Simulation summary

Formula & Space group & Functional & Mean distance from In to its 6 nearest neighbours [Å] & Mean distance from Y to its 6 nearest neighbours [Å] \\
\hline
Y3InO6 & Pc & r2SCAN & 2.206 & 2.297 \\